Computed values

Crystal & Case & Functional & Remark & Ga 2p binding energy relative to the average for gallium in the defect-free film [eV] \\
\hline
amorphous indium-gallium oxide (2:1 In:Ga) & Ga atom (neighbours O at 1.87, 1.90, 1.93 and 2.06 Å; H at 1.75 Å; nearest metal In at 3.17 Å; 1.75 Å from the defect) at an O vacancy holding two H (charge +2; as one H on metal and a hydroxyl; the missing O was bonded to 1 In and 2 Ga; nearest metals Ga at 1.8 Å, Ga at 2.0 Å, In at 2.6 Å, In at 3.3 Å and In at 3.3 Å) & HSE06 ΔSCF on r²SCAN geometries & not checked against measurements; a learned potential made the glass; includes a lasting rearrangement of the glass; without the cell's charged background, about 0.2 eV higher per unit of positive charge & 0.01 \\
amorphous gallium-zinc oxide (2:1 Ga:Zn) & Ga atom (with a share of the trapped electrons; neighbours O at 1.91, 1.92 and 1.94 Å; nearest metal Ga at 2.67 Å; 1.65 Å from the defect) at an O vacancy (charge 0; the missing O was bonded to 2 Ga and 1 Zn; nearest metals Ga at 1.4 Å, Ga at 1.7 Å, Zn at 2.1 Å, Ga at 3.5 Å and Ga at 3.8 Å) & HSE06 ΔSCF on r²SCAN geometries & not checked against measurements; a learned potential made the glass & -0.27 \\
amorphous-phase Ga2O3 & Ga atom (with a share of the trapped electrons; neighbours O at 1.91, 1.95 and 1.97 Å; nearest metal Ga at 2.50 Å; 1.67 Å from the defect) at an O vacancy holding one H (charge -1; as H on metal; the missing O was bonded to 3 Ga; nearest metals Ga at 1.7 Å, Ga at 1.9 Å, Ga at 2.1 Å, Ga at 3.1 Å and Ga at 3.3 Å) & LAK ΔSCF on r²SCAN geometries & not checked against measurements; a learned potential made the glass; metals trap two of the electrons; includes a lasting rearrangement of the glass; without the cell's charged background, about 0.2 eV higher per unit of positive charge & -0.13 \\
amorphous gallium-zinc oxide (5:1 Ga:Zn) & Ga atom (with a share of the trapped electrons; neighbours O at 1.84, 1.89 and 2.04 Å; H at 2.20 Å; nearest metal Ga at 2.39 Å; 1.92 Å from the defect) at an O vacancy holding one H (charge -1; as H on metal; the missing O was bonded to 3 Ga; nearest metals Ga at 1.9 Å, Ga at 2.0 Å, Ga at 2.5 Å, Ga at 2.9 Å and Zn at 3.0 Å) & r²SCAN ΔSCF & not checked against measurements; a learned potential made the glass; metals trap two of the electrons; includes a lasting rearrangement of the glass; without the cell's charged background, about 0.2 eV higher per unit of positive charge & -0.88 \\